According to DFT-PBE, Hg1 Mg1 Te3 Zn1 (P3m1) has a density of 5.538 g/cm³, a mean distance to the nearest neighbour of 2.766 Å, a lattice constant a of 4.559 Å, a lattice constant c of 11.21 Å and a mean distance from the Mg site to its 4 nearest neighbours of 2.804 Å.